## beryllium segregated at the Cu(111)∥Ru(0001) coincidence interface, A = 0.72 nm² per solute, coincidence lattice of 13:12 surface meshes, azimuthal rotation 16.1°, Ru strained by -2.7% and -2.7%
RPBE results
remark: not checked against measurements; an idealized interface, with no sites tried inside the Ru
segregation energy from a substitutional site in bulk Cu (negative if bound) (most stable site): -0.24 eV

## P at the Σ13 (431)[-111] symmetric tilt grain boundary in fcc Cu, most energetically favourable interstice, solute density of one atom per 0.98 nm²
DFT (r2SCAN) results
remark: this method missed its lab check
segregation energy from a substitutional site in bulk Cu (negative if bound): -0.64 eV

## Sc at the coincidence interface of Cu(111) with N-terminated TiN(111), one solute atom per 0.66 nm², matched at 4:3 surface cells, rotated by 30°, TiN strained by -2.4% and -2.4%
DFT (r2SCAN) results
remark: not checked against measurements; an idealized interface, with no sites tried inside the TiN; the two sides sheared, so it depends on the coverage
segregation energy from a substitutional site in bulk Cu (negative if bound) (most stable site): -2.46 eV

## silver segregated at the Cu(111)∥Mo(110) coincidence interface, A = 1.11 nm² per solute, coincidence lattice of 10:8 surface meshes, azimuthal rotation 5.3°, Mo strained by 0.3% and -1.7%
RPBE results
remark: not checked against measurements; an idealized interface, with no sites tried inside the Mo
segregation energy from a substitutional site in bulk Cu (negative if bound) (most stable site): -0.15 eV

## Mg segregated to the coincidence interface between Cu(111) and Al-terminated wurtzite AlN(0001), 1 solute per 0.72 nm², 13:9 surface unit cell match, twist angle 13.9°, AlN strain -2.2% and -2.2%
DFT (r2SCAN) results
remark: not checked against measurements; an idealized interface, with no sites tried inside the AlN
segregation energy from a substitutional site in bulk Cu (negative if bound) (most stable site): -0.11 eV

## Co at the coincidence interface of Cu(111) with two sheets of 2H-MoS2, solute at the most compressed of the Cu sites, 1.04 nm² of interface per solute, matching 19:12 surface unit cells, rotated 6.6°, MoS2 at -0.2% and -0.2% strain
r²SCAN+rVV10 results
remark: not checked against measurements; an idealized interface, with no sites tried inside the MoS2
segregation energy from a substitutional site in bulk Cu (negative if bound): 0.02 eV

## Pd-segregated Cu(111)/3C-SiC(-1-1-1) coincidence interface, C-terminated, 1 solute per 0.72 nm², 13:9 surface unit cell match, twist angle 13.9°, SiC strain -1.4% and -1.4%
RPBE results
remark: not checked against measurements; an idealized interface, with no sites tried inside the SiC
segregation energy from a substitutional site in bulk Cu (negative if bound) (most stable site): -0.04 eV

## Be at the Cu/β-Si3N4 coincidence phase boundary, (111) plane of Cu against (0001) plane of β-Si3N4, 1 solute per 0.50 nm², 9:1 surface unit cell match, twist angle 0°, Si3N4 strain -0.3% and -0.3%
DFT (r2SCAN) results
remark: not checked against measurements; an idealized interface, with no sites tried inside the Si3N4
segregation energy from a substitutional site in bulk Cu (negative if bound) (most stable site): -0.50 eV

## Mo at the coincidence interface of Cu(111) with Ta-terminated WC-type TaN(0001), substituting for Cu 1.1 Å from the interface plane, one solute atom per 0.66 nm², matched at 4:3 surface cells, rotated by 30°, TaN strained by -0.6% and -0.6%
DFT (r2SCAN) results
remark: not checked against measurements; an idealized interface, with no sites tried inside the TaN
segregation energy from a substitutional site in bulk Cu (negative if bound): -0.68 eV